DFT results

Zr2CoGe2 (space group C2/m, monoclinic), (0 1 0) surface, slab thickness = 7.9 Å | r²SCAN+rVV10 | surface energy 2.4 J/m²
Ca2Pd2Cu (space group Fdd2), (100) surface, 7.2 Å film | vdW-DF-cx | work function 2.9 eV
ZrTiZnGa (space group I-4m2, tetragonal), (1 0 0) surface, slab thickness = 4.1 Å | vdW-DF2 | work function 4.0 eV
MgCd4HgTe6 (space group Cm, monoclinic), neutral Mg self-interstitial, 36-atom supercell, elemental reference states | r²SCAN | formation energy -0.3 eV
cubic CaZrF6 (space group Fm-3m, cubic), (0 0 1) surface, slab thickness = 12.8 Å | N12 (remark: doubtful: it includes the strain energy of another functional's geometry) | surface energy 0.3 J/m²
V2IrC (space group R3m, rhombohedral), (11-20) surface, slab thickness = 4.2 Å | GGA-PBEsol | work function 4.5 eV
ScCu9Al2 (space group C2/m, monoclinic), neutral Al-site vacancy, 36-atom supercell, elemental reference states | mBEEF (remark: doubtful: it includes the strain energy of another functional's geometry) | formation energy 2.0 eV
Bi3SbS2Te4 (space group Pm, monoclinic), sheet, 2-layer stack | TASK (remark: doubtful) | electron affinity 3.9 eV
NbS (space group P-3m1, trigonal) | GGA-PBEsol | lattice constant a 3.250 Å | lattice constant c 6.603 Å
WVO4 (space group Pmn21) | MVS | net magnetic moment 0.4 μB per atom
inverse Heusler Mn2CoAl, Zr atom occupying an Al lattice site, substituted fraction x = 1/8 | GGA-PBEsol (remark: doubtful: the moment doesn't fit the electron count, so bands are partly filled on this k-mesh) | net spin moment of the cell 16.85 μB | largest spin moment on one atom 2.523 μB
LaTaGe (space group P4/nmm, tetragonal), (1 0 0) surface, slab thickness = 6.1 Å | HSEsol | work function 3.5 eV